First-principles data

When Al2B4AsP3Sb2 (Cm) is calculated with DFT-PBEsol, the volume is 16.9 Å³ per atom.
When Sr₃CaZr₄O₁₂ (P4̄2m, no. 111) is calculated with DFT-PBEsol, the volume is 13.5 Å³ per atom.